N diffusion along the Cu(111)/Ti(0001) coincidence interface, 4:3 coincidence cell, rotation angle 30°, Ti strained by -0.6% and -0.6% / r²SCAN (remark: this method missed its lab check; an idealized interface; the defect probably lies lower away from the interface) / interstitial nitrogen energy relative to the most stable nitrogen state there: 0.00 eV